Hartree-Fock gives MgZnCdSnSe4 (I-4) (remark: without LO-TO splitting) a highest optical phonon frequency at Γ of 247 cm-1.